First-principles data

Al/Ta co-substituted rutile TiO2 (1 Al and 1 Ta per 16 f.u., each replacing one Ti), lowest arrangement found, stress-free, space group Fmmm, the ideal rutile cell's axes a ≤ b by r2SCAN+rVV10 (remark: not checked against measurements) => a 4.581 Å, unit-cell dimension b 4.581 Å, c-axis length 2.951 Å, cell volume divided by the number of formula units 30.97 Å^3, maximum lattice angle deviation from 90° 0.1 deg
(001) superlattice composed of the perovskites SrTiO3 and BaTiO3, 1 and 1 cation planes in turn, stress-free, space group Cm, pseudocubic axes a ≤ b by r2SCAN+rVV10 (remark: not checked against measurements) => a 3.951 Å, unit-cell dimension b 3.951 Å, c-axis length 3.949 Å, cell volume divided by the number of formula units 61.64 Å^3, average cation–anion–cation bond angle between linked octahedra 174.0 deg, maximum lattice angle deviation from 90° 0.1 deg
Ca+Ge co-substituted GaN in the zinc blende structure (cation site fractions: Ca 8.33%, Ge 8.33%), cell and ions relaxed to zero stress, single Ga40Ca4Ge4N48 SQS cell by r2SCAN+rVV10 (remark: not checked against measurements) => lattice constant a 4.543 Å
B-doped layered hexagonal Al0.67Sc0.33N (16.7% of cation sites, layers held flat), -1% biaxial strain relative to the wurtzite phase's (0001) plane, one Al24Sc16B8N48 SQS cell by LDA (remark: not checked against measurements) => lattice constant a 3.167 Å, unit-cell parameter c 4.679 Å